Simulation summary

compound  symmetry  system  method  remark  result
triclinic Mg$_3$Hf$_4$Zr$_2$  P$\bar{1}$, no. 2  -  PET-OMAD-S (machine-learned potential)  -  energy of formation 0.07 eV/atom
orthorhombic W$_2$MoSi  Ama2, no. 40  -  DFT (PBEsol)  -  lowest optical phonon at the zone centre (negative if imaginary) 111.9 cm⁻¹; electron-phonon coupling constant λ 0.418; electrons' mean free path at 300 K 7.629 nm
cubic ScAgCuSi  F$\bar{4}$3m, no. 216  -  PET-MAD-S 1.6 (machine-learned potential)  -  energy of formation -0.18 eV/atom
SnGeSiO6  P312  -4.5% biaxial strain in the (0001) plane  DFT (PBEsol)  -  lowest optical phonon at the zone centre (negative if imaginary) 213.5 cm⁻¹; mean electronic relative permittivity 4.024; long-wavelength refractive index (mean over directions) 2.006; birefringence (extraordinary less ordinary index) 0.021
orthorhombic Mg$_2$CdZnS$_4$  Amm2, no. 38  -  hybrid DFT (HSE06)  -  volume 22.7 Å³/atom
orthorhombic CaO$_3$  Aea2, no. 41  -  hybrid DFT (HSE06)  -  lattice constant a 5.788 Å; lattice constant b 6.052 Å; lattice constant c 5.614 Å; density 2.975 g/cm³; mean distance to the nearest neighbour 1.670 Å
trigonal GaAl$_2$P$_2$As  P3m1, no. 156  biaxial ε$_∥$ = +1.5%, (0001) plane  M06-SX  -  calculated band gap 2.11 eV
monoclinic Fe$_2$Sb$_2$O$_7$  C2/m, no. 12  -  DFT (r2SCAN)  not the ground state; without LO-TO splitting  top optical phonon 885 cm-1
tetragonal RuIrAu$_2$  I$\bar{4}$m2, no. 119  -  DFT (r2SCAN)  -  density 18.41 g/cm³; mean distance to the nearest neighbour 2.798 Å; lattice constant a 3.957 Å; lattice constant c 7.915 Å; mean distance from the Ir site to its 12 nearest neighbours 2.798 Å
cubic CdHf$_3$N$_4$  Pm$\bar{3}$m, no. 221  -  DFT (LDA)  -  lowest optical phonon at the zone centre (negative if imaginary) 107.2 cm⁻¹
hexagonal WNiP  P$\bar{6}$2m, no. 189  -  MACE-MPA-0 (machine-learned potential)  -  energy of formation -0.38 eV/atom
orthorhombic Hf$_3$VN$_4$  Pmmm, no. 47  -  hybrid DFT (HSE06)  -  energy of formation -1.70 eV/atom